Computed values

Gd-substituted GaN in the layered hexagonal phase, kept flat, with Gd at 50% cation-site occupancy, stress-free, Ga24Gd24N48 SQS supercell, one configuration | HSE06 on r2SCAN+rVV10 geometries (remark: not checked against measurements; 4f levels left out) | highest filled level relative to the wurtzite phase's (aligned at the anions): 0.55 eV | lowest empty level relative to the wurtzite phase's (aligned at the anions): -0.17 eV
ZB Al0.83Sc0.17N containing 16.7% yttrium (cation basis), stress-free, Al32Sc8Y8N48 SQS supercell, one configuration | HSE06 on r2SCAN+rVV10 geometries (remark: not checked against measurements) | highest filled level relative to the wurtzite phase's (aligned at the anions): -0.06 eV | lowest empty level relative to the wurtzite phase's (aligned at the anions): -0.50 eV
layered hexagonal (held flat) GaN with Mg on 25% of the cation sites and Nb on 12.5% of the cation sites, stress-free, one quasi-random Ga30Mg12Nb6N48 cell | HSE06 on r2SCAN+rVV10 geometries (remark: not checked against measurements) | highest filled level relative to the wurtzite phase's (aligned at the anions): -0.02 eV | lowest empty level relative to the wurtzite phase's (aligned at the anions): -0.43 eV
layered hexagonal (held flat) Al0.75Sc0.25N with Lu on 12.5% of the cation sites, stress-free, one quasi-random Al30Sc12Lu6N48 cell | HSE06 on r2SCAN+rVV10 geometries (remark: not checked against measurements) | highest filled level relative to the wurtzite phase's (aligned at the anions): 1.29 eV | lowest empty level relative to the wurtzite phase's (aligned at the anions): -0.54 eV